Calculated properties

Formula & Space group & System & Functional & Remark & Magnetization M [μ_B/atom] \\
\hline
Ti2WCo & #65 & - & r2SCAN & - & 0.08 \\
TbPt2In & #194 & - & HSE06 & - & 1.55 \\
FeIrCo4(1 1 0) slab & #47 & 8.2 Å film & PBEsol & not the ground state & 1.54 \\
Li-aegirine (LiFeSi2O6) & #15 & (0 0 1) surface, 9.9 Å film & HLE16 & not the ground state & 0.50 \\
Mn2Co4Ga2C & - & (101)-oriented slab, about 8 Å thick (on the ordered crystal's own axes), with Ni for the outermost Co & PBEsol & - & 0.80 \\
Ru3Co2Ni & #156 & - & r2SCAN & - & 0.73 \\
Cu2ZnO4 & #227 & - & r2SCAN & - & 0.57 \\
Nb4SiBi2 & - & (100)-oriented slab, about 10 Å thick (on the ordered crystal's own axes), with V for the outermost Nb & r2SCAN & - & 0.25 \\